180° ferroelectric domain wall lying in the (10-10) plane of wurtzite GaN, the zigzag inversion boundary IDB*, at -4% biaxial strain across the polar axis
functional: r2SCAN+rVV10
remark: not checked against measurements; small changes of the gap are unreliable
calculated band gap (of a single domain, on the supercell's k-mesh): 2.43 eV
calculated band gap (with the walls, on the supercell's k-mesh): 2.53 eV
ΔEv (relative to single domain): -0.02 eV
Ec − Ec(single domain): 0.08 eV

polar orthorhombic (Pca21) HfO2 with Ti on 6.25% of the cation sites, clamped to the polar phase's (001) plane at +3% biaxial strain, in its own lowest orientation, one quasi-random Hf30Ti2O64 cell
functional: DFT (r2SCAN)
remark: not checked against measurements
calculated band gap (counting any defect levels): 3.60 eV

180-degree domain wall lying in (100) in ferroelectric Pca21 HfO2, with the tetragonal pattern kept and the polar layers shifted by half a cell, strained across the polar axis by -3% along a and 0% along b
functional: HSE06 on r2SCAN+rVV10 geometries
remark: not checked against measurements
calculated band gap (of a single domain, on the supercell's k-mesh): 6.06 eV
calculated band gap (with the walls, on the supercell's k-mesh): 5.98 eV
ΔEv (relative to single domain): 0.07 eV
Ec − Ec(single domain): -0.01 eV

Ni-doped antipolar orthorhombic Pbca Hf0.5Zr0.5O2 with 6.25% Ni on the cation sites and 3.12% charge-compensating O vacancies on the O sites, stress-free, one quasi-random Hf15Zr15Ni2O62 cell
functional: DFT (r2SCAN)
remark: not checked against measurements
calculated band gap (counting any defect levels): 2.49 eV

Ce-substituted ZrO2 with the tetragonal P42/nmc structure and an Ce cation fraction of 12.5%, stress-free, one quasi-random Zr28Ce4O64 cell
functional: DFT (PBEsol)
remark: not checked against measurements
calculated band gap (counting any defect levels): 2.33 eV

monoclinic (P21/c) Hf0.5Zr0.5O2 with Gd on 12.5% of the cation sites and Ta on 12.5% of the cation sites, stress-free, one quasi-random Hf12Zr12Gd4Ta4O64 cell
functional: DFT (r2SCAN)
remark: not checked against measurements; 4f levels left out
calculated band gap (counting any defect levels): 3.90 eV

wurtzite GaN with Mg on 16.7% of the cation sites and Si on 16.7% of the cation sites, stress-free, one quasi-random Ga32Mg8Si8N48 cell, uniform polarization reversal through the layered hexagonal structure
functional: HSE06 on r2SCAN+rVV10 geometries
calculated band gap (at the transition state): 2.80 eV

antipolar orthorhombic (Pbca) HfO2 with Al on 12.5% of the cation sites, Ti on 6.25% of the cation sites and compensating vacancies on 3.12% of the O sites, stress-free, one quasi-random Hf26Al4Ti2O62 cell
functional: r2SCAN+rVV10
remark: not checked against measurements
calculated band gap (counting any defect levels): 3.14 eV

polar orthorhombic (Pca21) Hf0.5Zr0.5O2 with La on 6.25% of the cation sites and F on 3.12% of the anion sites, stress-free, one quasi-random Hf15Zr15La2O62F2 cell
functional: HSE06 on r2SCAN+rVV10 geometries
remark: not checked against measurements
calculated band gap (counting any defect levels): 5.67 eV

zinc blende AlN doped with 16.7% Y on the cation sites, stress-free, one quasi-random Al40Y8N48 cell
functional: HSE06 on r2SCAN+rVV10 geometries
remark: this method missed its lab check
calculated band gap (counting any defect levels): 4.03 eV

polar orthorhombic (Pca21) Hf0.5Zr0.5O2 with Mg on 3.12% of the cation sites and compensating vacancies on 1.56% of the O sites, (111) film at +1% biaxial strain, one quasi-random Zr16Hf15MgO63 cell, uniform polarization reversal with oxygen crossing the cation planes, through Pbcm
functional: HSE06 on r2SCAN+rVV10 geometries
calculated band gap (at the transition state): 5.03 eV

Zn/W co-substituted wurtzite AlN with cation-site fractions of 6.25% Zn and 2.08% W, stress-free, one quasi-random Al44Zn3WN48 cell
functional: DFT (r2SCAN)
remark: the same calculation in HSE06 missed its lab check
calculated band gap (counting any defect levels): 1.88 eV

wurtzite GaN with Y on 33.3% of the cation sites, (0001) film at +2% biaxial strain, one quasi-random Ga32Y16N48 cell, uniform polarization reversal through the layered hexagonal structure
functional: HSE06 on r2SCAN+rVV10 geometries
calculated band gap (at the transition state): 2.42 eV

Ga/Nb-substituted SrHfO3 in the perovskite structure (1 Hf-site Ga and 1 Hf-site Nb per 8 f.u.), lowest arrangement found, stress-free, space group P-1
functional: DD-PBE0 on r2SCAN+rVV10 geometries
remark: not checked against measurements
calculated band gap: 5.03 eV

polar orthorhombic (Pca21) Hf0.5Zr0.5O2 with Ca on 3.12% of the cation sites and compensating vacancies on 1.56% of the O sites, clamped to the polar phase's (111) plane at -3% biaxial strain, in its own lowest orientation, one quasi-random Zr16Hf15CaO63 cell
functional: HSE06 on r2SCAN+rVV10 geometries
remark: not checked against measurements
calculated band gap (counting any defect levels): 5.20 eV

Ca-doped antipolar orthorhombic Pbca ZrO2 with 3.12% Ca on the cation sites and 1.56% charge-compensating O vacancies on the O sites, clamped to the polar phase's (001) plane at +1% biaxial strain, in its own lowest orientation, one quasi-random Zr31CaO63 cell
functional: HSE06 on r2SCAN+rVV10 geometries
remark: not checked against measurements
calculated band gap (counting any defect levels): 5.24 eV

wurtzite Ga0.75Sc0.25N alloyed with B at 2.08% of the cation sites, stress-free, one quasi-random Ga35Sc12BN48 cell, uniform polarization reversal through the layered hexagonal structure
functional: HSE06 on r2SCAN+rVV10 geometries
calculated band gap (at the transition state): 2.85 eV

monoclinic (P21/c) Hf0.5Zr0.5O2 with Sc on 12.5% of the cation sites and compensating vacancies on 3.12% of the O sites, stress-free, one quasi-random Hf14Zr14Sc4O62 cell
functional: HSE06 on r2SCAN+rVV10 geometries
remark: not checked against measurements
calculated band gap (counting any defect levels): 4.99 eV

180° ferroelectric domain wall lying in the (31-40) plane of wurtzite BN, an IDB* with a kink every 3½ cells, whose step moves those kinks
functional: HSE06 on r2SCAN+rVV10 geometries
remark: not checked against measurements; small changes of the gap are unreliable
calculated band gap (of a single domain, on the supercell's k-mesh): 6.62 eV
calculated band gap (with the walls, on the supercell's k-mesh): 6.57 eV
ΔEv (relative to single domain): -0.01 eV
Ec − Ec(single domain): -0.06 eV

wurtzite AlN alloyed with Cr at 25% of the cation sites, stress-free, one quasi-random Al36Cr12N48 cell
functional: hybrid DFT (HSE06)
remark: this method missed its lab check
calculated band gap (counting any defect levels): 1.34 eV

Ruddlesden-Popper Sr2TiO4 with 1 Ca for Sr in 4 formula units, stress-free, space group Cm
functional: HSE06 on r2SCAN+rVV10 geometries
remark: not checked against measurements
calculated band gap: 3.53 eV

Sn-doped t-ZrO2 (P42/nmc) with 6.25% cation substitution and 1.56% of O sites vacant, the vacancies left uncompensated, stress-free, one quasi-random Zr30Sn2O63 cell
functional: HSE06 on r2SCAN+rVV10 geometries
remark: not checked against measurements
calculated band gap (counting any defect levels): 3.86 eV

antiparallel bilayer of H-WTe2 on H-MoTe2 in AbA CbC stacking, sites lettered from the bottom, anions in capitals, strained to a common lattice
functional: HSE06 on r2SCAN+rVV10 geometries
remark: not checked against measurements
calculated band gap: 1.32 eV

5-layer WS2 with AbA BcB AbA CaC AcA stacking, sites lettered from the bottom, anions in capitals
functional: HSE06 on r2SCAN+rVV10 geometries
remark: not checked against measurements
calculated band gap: 1.66 eV

Nd-substituted m-phase HfO2 (P21/c) with a Nd cation fraction of 6.25% and a compensating O-vacancy fraction of 1.56%, stress-free, one quasi-random Hf30Nd2O63 cell
functional: DFT (LDA)
remark: not checked against measurements; 4f levels left out
calculated band gap (counting any defect levels): 3.47 eV

wurtzite AlN alloyed with Mg at 2.08% of the metal sites and O at 2.08% of the non-metal sites, stress-free, one quasi-random Al47MgN47O cell
functional: hybrid DFT (HSE06)
remark: this method missed its lab check
calculated band gap (counting any defect levels): 5.45 eV

tetragonal (P42/nmc) Hf0.5Zr0.5O2 with La on 3.12% of the cation sites, Sc on 3.12% of the cation sites and compensating vacancies on 1.56% of the O sites, stress-free, one quasi-random Hf15Zr15LaScO63 cell
functional: hybrid DFT (HSE06)
remark: not checked against measurements; the tetragonal cell is distorted, and is tetragonal only on average
calculated band gap (counting any defect levels): 5.76 eV

B-substituted GaN in the layered hexagonal phase, kept flat, with B at 4.17% cation-site occupancy, clamped to the wurtzite phase's (0001) plane at +2% biaxial strain, one quasi-random Ga46B2N48 cell
functional: HSE06 on r2SCAN+rVV10 geometries
remark: this method missed its lab check
calculated band gap (counting any defect levels): 3.11 eV

Te-substituted Pbca HfO2 (antipolar orthorhombic), Te/(all cations) = 3.12%, stress-free, one quasi-random Hf31TeO64 cell
functional: DFT (r2SCAN)
remark: not checked against measurements
calculated band gap (counting any defect levels): 3.82 eV

La/Ta co-substituted HfO2 (monoclinic, P21/c) with cation fractions of 6.25% and 6.25%, respectively, clamped to the polar phase's (001) plane at -2% biaxial strain, in its own lowest orientation, one quasi-random Hf28La2Ta2O64 cell
functional: r2SCAN+rVV10
remark: not checked against measurements
calculated band gap (counting any defect levels): 4.08 eV

polar orthorhombic (Pca21) HfO2 with Mg on 3.12% of the cation sites and compensating vacancies on 1.56% of the O sites, (111) film at -2% biaxial strain, one quasi-random Hf31MgO63 cell, lowest unconstrained path found for polarization reversal in 32 formula units
functional: HSE06 on r2SCAN+rVV10 geometries
calculated band gap (at the transition state): 5.48 eV

polar orthorhombic (Pca21) HfO2 with In on 6.25% of the cation sites and compensating vacancies on 1.56% of the O sites, (001) film at -2% biaxial strain, one quasi-random Hf30In2O63 cell
functional: HSE06 on r2SCAN+rVV10 geometries
remark: not checked against measurements
calculated band gap (counting any defect levels): 5.05 eV